Simulation summary

Crystal & Space group & Case & Theory & Remark & Result \\
\hline
TaAu5 & Amm2 & (010) surface, 8.4 Å film & HSEsol & - & computed band gap 0.00 eV \\
Li2Sn2Se3 & P-1 & Pb substituting for Sn, 1 in 10 & optB88-vdW & doubtful: the cells may differ in a second way, such as a distortion that only some of them made, so their differences needn't come from the stated change & computed maximum gap around the Fermi energy 0.371 eV; computed HOMO-LUMO gap 0.371 eV \\
Zr4MnRh3 & P4/mmm & (110) surface, 4.6 Å film & PBEsol & doubtful & density of states within about 0.2 eV of the Fermi energy 0.883 states/eV per atom \\
SnBi2As2S7 & Cm & - & LDA & doubtful: it includes the strain energy of another functional's geometry & mixing enthalpy with respect to Cm SnBi4S7 and Cm SnAs4S7 -17.98 meV per atom \\